Formula  Space group  System  Functional  Remark  Result
initially clean monoclinic HfO$_{2}$(-111) with 1.5 HF per nm² adsorbed  -  surface unit cell of 1.31 nm²  RPBE//r2SCAN+rVV10  -  ΔV$_{vac}$ relative to the unmodified surface, referenced to the bulk-like potential in the slab interior -0.01 eV
aqueous conversion of [Al(HO2)(OH)(H2O)4]⁺ (octahedral, singlet, ligand bound by 1 O, protonated at O) to [Al(HO2)(OH)(H2O)3]⁺ (trigonal bipyramidal, singlet, ligand bound by 1 O, protonated at O)  -  balanced by liquid water; ligand, in any protonation state: peroxide  LC-ωPBE-D3(BJ)/SMD//B3LYP-D4 with no outer waters  not checked against measurements  standard Gibbs energy change at 25 °C 2.2 kJ/mol
bare Ru(0001)  -  reaction [CHO2]* + Ru(EtCp)2 → EtCp* + [CHO2]Ru(EtCp)* (Ru(EtCp)2 = bis(ethylcyclopentadienyl)ruthenium) at a full inhibitor layer of HCOOH (bound by HCOOH → CHO2* + ½ H2; 7.6 per nm²), 1.57 nm² cell  rev-vdW-DF2//r2SCAN+rVV10  not checked against measurements; from a constrained structure, not a true saddle; its electronic state is in doubt  ΔE‡ relative to the separated reactants 4.40 eV; E$_{a}$ from the adsorbed state 5.16 eV
an O vacancy near the interface of amorphous Al2O3 on amorphous InGa3Zn2O8  -  0.4 Å into the amorphous Al2O3 from interface 2, at a site bonded to 2 Al + 1 Ga + 1 In  HSE06  one site in one model; shallow levels aren't counted; includes a wider rearrangement of the stack; a lower structure may be missing  stable charge state across the a-InGa$_{3}$Zn$_{2}$O$_{8}$ band gap 2 e
coherent epitaxial Ir film on Au(110)  -  3 atomic layers thick  r2SCAN+rVV10  two layers have merged into one denser, buckled layer  vacuum level relative to the Fermi level 5.44 eV; nearest-neighbour distance between first-layer atoms and substrate Au atoms 2.78 Å; mean Bader charge per first-layer atom 0.06 e; top-layer spin magnetic moment per atom (Hirshfeld, absolute value) 0.00 Bohr magnetons; d-band center of the topmost atomic layer (E$_{F}$ = 0) -2.49 eV
clean W(110)  -  trimethoxy(propyl)silane adsorbed, 1.13 nm² surface unit cell, gas-phase pressure of 10 Pa  transition-state theory on optB88-vdW//r2SCAN+rVV10  not checked against measurements; the adsorbed molecule has a nearly broken bond  log10 of the fractional coverage of physisorbed or chemisorbed intact molecules in equilibrium with the gas at 250 °C, not counting reactions 0.0
cubic gallium arsenide GaAs  F-43m, cubic  shear displacement of 1/2[1-10] across the (111) slip plane, shuffle set, free-hole concentration of 2×10²⁰ cm⁻³  HSE06 on r2SCAN geometries  not checked against measurements; the cell has little or no gap  γ$_{us}$ (normal relaxation only) 1342 mJ/m²
α-Al$_{2}$O$_{3}$  R-3c, rhombohedral  H$_{\mathrm{i}}$–La$_{\mathrm{Al}}$, q = -1, point group C1  r²SCAN  -  average H–Al bond length (2 bonds of the defect H, 80-site supercell, single k-point) 1.703 Å; total spin magnetic moment 0 Bohr magnetons
amorphous In-Ga-Zn oxide (In:Ga:Zn = 1:3:6)  -  interstitial H (charge 0; as H on metal; nearest metals Zn at 1.8 Å, Ga at 2.8 Å, Zn at 2.9 Å, Zn at 3.0 Å and Zn at 3.2 Å)  LAK on r2SCAN geometries  not checked against measurements; a learned potential made the glass; the structure isn't a minimum in HSE06; this form is never the stable one in HSE06  overall ESR hyperfine broadening from In, Ga and H nuclei (standard deviation σ) 20.4 mT; standard deviation of the full EPR spectrum due to In, Ga and H hyperfine splittings excluding the largest-contributing nucleus 1.2 mT; spin participation number divided by the number of atoms in the cell (N ≈ 150) 0.029
amorphous Rh80Al20  -  melt-quenched  LDA on PBEsol geometries  one sample is partly crystalline; a learned potential made the glass  D(E$_{F}$) 1.2 states/(eV atom)
antiparallel bilayer of PtSe2 on ZrS2 with its upper layer shifted 5/12 of the cell's long diagonal from AbC CbA stacking  -  sites lettered from the bottom, anions in capitals, strained to a common lattice, AbC AcB is at 1/3  r2SCAN+rVV10  not checked against measurements  stacking energy with respect to AbC AcB 10.29 meV per unit cell; interlayer separation measured between the facing planes of atoms 3.133 Å; electrostatic potential jump from the vacuum below to the vacuum above 26.2 mV
cubic gallium phosphide GaP  F-43m, cubic  zirconium on a gallium site at an antiphase domain boundary lying on (110), laterally displaced from the ideal structure, net charge +1 e (e > 0)  r2SCAN (VASP)  -  Bader charge on Zr at the site closest to the fault plane 1.6 e; d$_{min}$(Zr–P) at the site closest to the fault plane 2.500 Å; off-center displacement of Zr at the site closest to the fault plane 0.89 Å; net atomic charge of Zr from Bader analysis, far from the fault 1.8 e; distance from Zr to its nearest P neighbor in the bulk-like region far from the fault 2.505 Å; off-center displacement of Zr far from the fault 0.01 Å
free-standing ZrO$_{2}$ slab (parent phase: tetragonal P42/nmc, orientation: (100), cation layers: 8)  -  3 adsorbed H$_{2}$O per face per 37 Å² surface unit cell, indices based on a 3.6 × 3.6 × 5.2 Å unit cell  LDA on r2SCAN+rVV10 geometries  not checked against measurements  relative energy ΔE taking the bulk m-phase (P21/c) and isolated H$_{2}$O at 0 K as zero -80.6 meV per cation; E(parent bulk) − E(monoclinic P21/c bulk) 54.7 meV per cation
H-terminated Si(111) (one H per top Si atom) with 2.6 H per nm² replaced by I  -  surface unit cell of 1.15 nm²  r2SCAN+rVV10  this method missed its lab check on level shifts  VBM position of the slab on the absolute vacuum scale -5.32 eV; slab E$_{C}$ relative to the vacuum level -4.03 eV
amorphous In-Zn oxide (In:Zn = 1:3)  -  O atom (bonded to 1 In and 3 Zn; 3.13 Å from the defect) at an O vacancy holding one H (charge +1; as H on metal; the missing O was bonded to 1 In and 3 Zn; nearest metals Zn at 1.9 Å, Zn at 2.0 Å, In at 2.3 Å, Zn at 2.4 Å and Zn at 3.1 Å)  r²SCAN  such values missed their lab check; a learned potential made the glass  ¹⁷O NMR quadrupolar coupling parameter C_Q -1.27 MHz; electric field gradient asymmetry parameter 0.15
borophosphosilicate glass with three B and two P to 14 Si (modelled as Si28B6P4O75)  -  one He atom  rev-vdW-DF2 on r2SCAN+rVV10 geometries  not checked against measurements; the glass is a bond-switching model  incorporation energy at the lowest-energy site (relative to the isolated gas species, negative if bound, median of 5 supercells) -0.06 eV
surface reaction SiI$_{3}$N(CH$_{3}$)$_{2}$_ads → N(CH$_{3}$)$_{2}$_ads + SiI$_{3}$_ads on TaSi$_{2}$(10-12), Si termination  -  -  harmonic transition-state theory on r2SCAN+rVV10//rev-vdW-DF2  the same calculation in rev-vdW-DF2 missed its lab check on barriers; only an estimate, as no saddle converged; further bonds break past the saddle  log10 of the rate constant of the forward reaction in s⁻¹ at 200 °C 10.6; log10 of the rate constant of the forward reaction in s⁻¹ at 300 °C 10.9; log10 of the rate constant of the forward reaction in s⁻¹ at 400 °C 11.1; base-10 logarithm of the per-site reverse rate constant in s⁻¹ at 300 °C and unit coverages -0.5; common logarithm of the reaction probability per molecule striking the surface from the gas at 300 °C -0.4
Ir(111) with an adatom  -  reaction Ir* + 2 Hhfac(g) → Ir(hfac)2(g) + H2(g) at the added Ir atom (originally bonded to 3 Ir), 1.59 nm² cell  RPBE//r2SCAN+rVV10  not checked against measurements; its electronic state is in doubt  energy of the overall reaction per atom removed 0.64 eV
the aqueous cleavage of the B-O bond of B(OH)2-OSi(OH)3 (a cluster model of borosilicate glass) by HF  -  3 further explicit waters, etchant at 1 mol/L, associative path  LC-ωPBE-D3(BJ)/SMD//B3LYP-D4  this method missed its lab check; the change with temperature is unreliable  decadic logarithm of the Eyring–Polanyi rate per bond in s⁻¹ at 80 °C with etchant at 1 mol dm⁻³ 3.5
amorphous indium gallium zinc oxide with an atomic ratio of In:Ga:Zn = 5:1:6  -  In atom (neighbours O at 2.05, 2.05 and 2.13 Å; nearest metal Zn at 3.32 Å; 1.98 Å from the defect) with the most spin in its sphere at an O vacancy (charge +1; the missing O was bonded to 2 In and 2 Zn; nearest metals In at 2.0 Å, Zn at 2.1 Å, In at 2.2 Å, Zn at 2.6 Å and Ga at 3.6 Å)  LAK on r2SCAN geometries  not checked against measurements; a learned potential made the glass; the isotropic part lacks core polarization; this form is never the stable one in HSE06  ¹¹⁵In isotropic hyperfine coupling constant 4217 MHz; ¹¹⁵In hyperfine interaction along the principal axis of weakest coupling 4101 MHz; ¹¹⁵In hyperfine interaction along the principal axis of second-strongest coupling 4104 MHz; largest-magnitude principal value of the ¹¹⁵In hyperfine tensor 4446 MHz
C solute at the Σ5(310)[001] STGB in fcc Cu  -  areal solute density 1/0.81 nm⁻²  RPBE  the same calculation in r2SCAN missed its lab check  segregation energy at the most stable site, relative to an interstitial site in bulk Cu (negative = favorable segregation) -0.72 eV
antipolar orthorhombic Pbca HfO$_{2}$ with an erbium cation fraction of 18.8% and a compensating oxygen-vacancy concentration of 4.69% of O sites  -  unstressed, disorder represented by a single Hf$_{26}$Er$_{6}$O$_{61}$ quasirandom cell  r²SCAN  not checked against measurements; a more distorted form of the stress-free antipolar phase is lower  pseudocubic short-axis length 5.079 Å; b$_{pc}$ (a$_{pc}$ ≤ b$_{pc}$ ≤ c$_{pc}$) 5.130 Å; longest pseudocubic lattice constant 5.248 Å
Si-O bond breaking by aqueous NH$_{4}$⁺ HF$_{2}$⁻ etchant in the Si(OSiH$_{3}$)$_{2}$(CH$_{3}$)-OSiH$_{3}$ cluster model of low-k carbon-doped oxide  -  associative mechanism, 3 additional explicit waters, preformed etchant complex at 1 mol/L  PBE0-D3(BJ)/SMD//B3LYP-D4  this method missed its lab check; the change with temperature is unreliable  log10(k$_{Eyring}$/s⁻¹) per bond at 80 °C with 1 mol/L pre-associated etchant 0.6
lone Ru ad-atom on Mo(211)  -  -  r2SCAN+rVV10  this method missed its lab check on metal adatoms; the program warned about an electronic state; the slab's magnetism may be an artefact  E$_{ad}$, free-atom reference (negative for exothermic adsorption) -6.278 eV